Computed values

| crystal | symmetry | method | remark | energy of mixing from MgHgF2 and MgZnF2 in the R-3m structure [meV/atom] |
|---|---|---|---|---|
| rhombohedral ordered Mg0.5Zn0.125Hg0.375F | R-3m, #166 | r²SCAN | doubtful: the cell and its end members may not have kept one structure | 1.671 |